Computed values

| Formula | Symmetry | Case | Method | Work function [eV] | measured |
|---|---|---|---|---|---|
| (0 1 0) monoclinic RuAsSe surface | P2_1/c, monoclinic | thickness t = 9.1 Å | DFT (r2SCAN) | 4.67 | - |
| (0 1 0) monoclinic Y6C2NTe3 surface | C2/m, monoclinic | thickness t = 11.3 Å | DFT (LDA) | 3.14 | - |
| (1 1 0) tetragonal Co2ZnGe surface | P4/mmm, tetragonal | thickness t = 4.0 Å | DFT (r2SCAN) | 4.59 | - |
| (1 0 0) tetragonal MgAg2Cu surface | I-4m2, tetragonal | thickness t = 5.9 Å | v2-sregTM | 4.12 | - |
| α-B | R-3m | (10-11) surface, 12.0 Å film | DFT (LDA) | 4.88 | B (phase not stated): work function = 4.5 eV (photoelectric) |
| PtGaSi | - | (101) slab, thickness ≈ 10 Å, indices referred to the ordered cell, In substituted for the outermost Ga | MS-PBEl | 4.41 | - |
| (0 0 1) monoclinic Mg2GaAl2 surface | P2/m, monoclinic | thickness t = 13.8 Å | hybrid DFT (HSE06) | 4.18 | - |
| Au3InGaSb | - | (100) film, about 8 Å thick (on the ordered crystal's own axes), with Pb for the outermost In | DFT (r2SCAN) | 3.80 | - |